{"compound": "amorphous Ta2O5 bearing 4.7 OH groups per square nanometer", "system": "C atom (in C5H16NSi, which has no bond to the surface; bonded to 3 H and N; C-N 1.49 Å) of reacted SiMe3(NMe2) (turned into C5H16NSi (with H from the slab, with no bond to the surface)), adsorbed at an areal density of 0.79/nm²", "method": "r²SCAN+rVV10", "remark": "one small patch, and a learned potential made the glass; the surface is metastable, as it has a lower form; other products may be lower", "interatomic distance between bonded C and H atoms [Å]": 1.09, "vertical position with respect to the top non-H surface atom prior to adsorption [Å]": -0.5}
{"compound": "beta-gallium oxide", "system": "Be_Ga–Zn_Ga, global-minimum configuration found for each charge state", "method": "HSE06 hybrid DFT", "remark": "the pair may not be bound; not checked against measurements", "ΔE_f (q = -2, E_F = E_VBM) at a hydrostatic volume change ΔV/V_0 = -1.5% [meV]": -43, "ΔE_f (q = -2, E_F = E_VBM) at a hydrostatic volume change ΔV/V_0 = +1.5% [meV]": 30, "ΔE_form (-2% biaxial strain, (001) plane, q = -2, E_F at VBM) [meV]": -80, "ΔE_form (+2% biaxial strain, (001) plane, q = -2, E_F at VBM) [meV]": -167, "change in defect formation energy at -1% strain under uniaxial stress along [100], charge state -2, Fermi level at the VBM [meV]": 7, "change in defect formation energy at +1% strain under uniaxial stress along [100], charge state -2, Fermi level at the VBM [meV]": -15}
{"compound": "reaction 178/5 CuAl(s) + Cu(hfac)2(g) → 61/15 Cu9Al4(s) + 4/3 Al2O3(s) + 19/6 Al4C3(s) + 4 AlF3(s) + 1/2 CH4(g)", "system": "hfac: hexafluoroacetylacetonate", "method": "RPBE//rev-vdW-DF2", "remark": "this method missed its lab check, putting depositions too far uphill", "reaction energy without zero-point or thermal corrections [eV]": -39.83, "reaction free energy at 200 °C with each gas at 1 bar [eV]": -38.19, "reaction free energy at 300 °C with each gas at 1 bar [eV]": -37.77, "reaction free energy at 400 °C with each gas at 1 bar [eV]": -37.40}
{"compound": "H3PO4-assisted attack of water on SiF3-OAl(OH)2(H2O) (a cluster representing aluminum silicate) that breaks the Si–O bond in aqueous solution", "system": "explicit solvation by 3 further H2O, 1 mol dm⁻³ etchant, by an associative mechanism", "method": "LC-ωPBE-D3(BJ)/SMD//B3LYP-D4", "remark": "this method missed its lab check; the change with temperature is unreliable; the metal has fewer neighbors than in many solids, so may react far more easily than its film; the metal may hold too few waters; forms with a further bridge, which can be much lower, were left out", "log10 k (Eyring, per bond, k in s⁻¹, 80 °C, 1 M etchant)": 5.5, "log10 k (Eyring, per bond, k in s⁻¹, 160 °C, 1 M etchant)": 6.5}
{"compound": "α-cristobalite SiO2(101) with 4.9 single silanols per nm²", "system": "reaction O-Al(OMe)2* + H2O → O-Al(OH)(OMe)* + MeOH (co-reactant's ligand exchange; following O-H* + Al(OMe)3 → O-Al(OMe)2* + MeOH; the grafted Al is bonded to one O and one OH of the surface), 1.63 nm² cell", "method": "HSE06-D3(BJ)//r²SCAN+rVV10 with a CCSD(T) cluster correction", "remark": "r2SCAN+rVV10 missed its lab check on barriers", "barrier height ΔE‡ referenced to the adsorbed reactant state [eV]": 0.44, "E_TS relative to the separated reactants [eV]": -0.46, "transition-state energy relative to the adsorbed products [eV]": 0.23}
{"compound": "a-InGaO (In:Ga = 1:1)", "system": "Ga atom (bonded to 6 O; 3.72 Å from the defect) at an O vacancy with one H 3.3 Å away (charge -1; as H on metal; the missing O was bonded to 1 In and 2 Ga; the metals nearest to the vacant site are In at 1.5 Å, Ga at 1.7 Å, Ga at 2.7 Å, Ga at 3.5 Å and In at 3.7 Å)", "method": "r2SCAN meta-GGA", "remark": "not checked against measurements; a learned potential made the glass; metals trap two of the electrons, and in HSE06 such forms are almost never as stable as charge +1; without the cell's charged background, about 0.2 eV higher per unit of positive charge; with the core hole its sign may differ", "Ga 1s BE shift (initial state only) vs. mean Ga BE of the defect-free film [eV]": -0.10, "defect-induced initial-state shift in the Ga 1s binding energy of the same atom [eV]": 0.18}
{"compound": "GaN (gallium nitride)", "system": "Mn_Ga–N_i, charge state -1, S = 2, approximately Cs symmetry", "method": "PBEsol on HSE06 geometries", "sum of Ga atomic spin populations [electrons]": 0.14, "sum of Mn atomic spin populations [electrons]": 3.61, "sum of N atomic spin populations [electrons]": 0.26}
{"compound": "unsupported (110) slab of rutile TiO2 (space group P42/mnm) containing 6 cation layers", "system": "dopants in the second cation layer: 1 Ce for Ti in a bare 2×1 cell of 38 Å²", "method": "r²SCAN+rVV10", "remark": "this method missed its lab check", "E_seg(Ce) vs. slab center, negative means segregation is favored [eV per Ce]": -0.089}
{"compound": "otherwise clean AlN(10-10)", "system": "reaction OH* → O* + H* (decomposition of an adsorbed fragment; the group's H moves to a surface N atom that is three or more bonds from its site, and its O atom bonds to a surface Al atom that is two bonds from its site) at two bonded surface atoms (Al-OH and N-H), 1.23 nm² cell", "method": "r²SCAN+rVV10", "remark": "its k-points omit Γ, so the gap may be too wide", "highest occupied level of the slab relative to the vacuum level before the reaction [eV]": -6.06, "lowest unoccupied eigenvalue of the slab prior to the step (E_vac = 0) [eV]": -2.61}
{"compound": "hexagonal lanthanum oxide", "system": "Y_La–Zr_La, charge +1, on the O site with 4 La at 2.37 to 2.45 Å, atom: Y with 7 O at 2.27 to 2.67 Å, part of the defect", "method": "r2SCAN meta-GGA", "net Bader charge on Y in the ground state [e]": 2.20}
{"compound": "P transport along the Σ11 (113)/[1-10] symmetric tilt grain boundary in face-centred cubic Rh", "method": "RPBE", "remark": "the same calculation in r2SCAN missed its lab check", "E_m of the P–vacancy complex on Rh sites, ∥ [1-10] [eV]": 0.95, "E_m of the P–vacancy complex on Rh sites, ∥ [33-2] [eV]": 1.16, "E_m(P_i) along [1-10], interstitial or interstitialcy [eV]": 2.01, "E_m(P_i) along [33-2], interstitial or interstitialcy [eV]": 2.49}
{"compound": "bare monoclinic ZrO2(-111)", "system": "ligand transfer O* + Htfac → O-H* + tfac* (tfac = trifluoroacetylacetonate), which hands tfac to a top Zr atom (originally bonded to 6 O), 1.33 nm² cell", "method": "r²SCAN+rVV10", "bond distance of the new O–Zr bond in the final state [Å]": 2.26, "bond distance of the new H–O bond in the final state [Å]": 0.96}
{"compound": "amorphous indium gallium zinc oxide with an atomic ratio of In:Ga:Zn = 5:1:6", "system": "O atom (bonded to 1 Ga and 2 Zn; 2.93 Å from the defect) at interstitial H (charge -1; as a hydroxyl; nearest metals In at 2.7 Å, Zn at 2.7 Å, Ga at 2.8 Å, Zn at 2.8 Å and Zn at 3.3 Å)", "method": "LAK on r²SCAN geometries", "remark": "such values missed their lab check; a learned potential made the glass; it may ionize in a larger cell; metals trap two of the electrons, and in HSE06 such forms are almost never as stable as charge +1", "¹⁷O C_Q [MHz]": 4.91}
{"compound": "Si (silicon)", "system": "S_Si–Zn_Si, M_tot = 1 μ_B at q = +1, M_tot = 0 μ_B at q = 0", "method": "HSE06 hybrid DFT", "ΔQ (+1/0) [amu^½ Å]": 1.30, "ΔR_max between charge states +1 and 0 [Å]": 0.08}
{"compound": "H interstitial in amorphous In-Ga-Zn-O (In:Ga:Zn = 3:1:2)", "system": "168-atom supercell, sample 2, E_F at the CBM, referenced to ½H2", "method": "HSE06 hybrid DFT", "remark": "a learned potential made the glass; the activation energy is too high, to judge by measurements", "formation plus migration energy for long-range diffusion, from the lowest-energy site, charge state +1 [eV]": 0.04}
{"compound": "elementary step SiH2I2* → SiHI2* + H* on CoSi2(111) (Si termination) with acac pre-adsorbed at 3.4 per nm²", "system": "1.49 nm² cell, acac: acetylacetonate", "method": "harmonic transition-state theory on rev-vdW-DF2", "remark": "this method missed its lab check on clean surfaces' barriers; the surface itself rearranges; the layer rearranges into a lower form than its reference; the layer has a lower arrangement that the search missed; counts from the reactant's rearranged layer; the top may be too high, as its layer is in a higher form than the reactant's", "log10 k_fwd (s⁻¹) at 200 °C": -0.4, "log10 k_fwd (s⁻¹) at 300 °C": 1.9, "log10 k_fwd (s⁻¹) at 400 °C": 3.5}